When the first intermediate of Si-N bond cleavage by OH⁻ in the silicon nitride cluster model Si(NHSiH3)3-NH2 in aqueous solution (3 further explicit waters, etchant at 1 mol/L, associative path; at this point: adduct) is calculated with ωB97M-V/SMD//B3LYP-D4, the Si–N(leaving group) Wiberg bond index is 0.69, the IAO charge on the central Si atom is 1.68 e, the intrinsic atomic orbital (IAO) charge of the departing nitrogen is -0.99 e and the Wiberg bond order (WBO) of the new silicon–oxygen bond is 0.46.